Crystal  Symmetry  Method  Remark  Result
orthorhombic ordered Ta₀.₂₅Nb₀.₇₅N  Pmm2, no. 25  GGA-PBE  doubtful  static dielectric constant 26
Ca2Y2CBi2  P-6m2  PET-MAD-S 1.6 (machine-learned potential)  -  volume 30 Å³/atom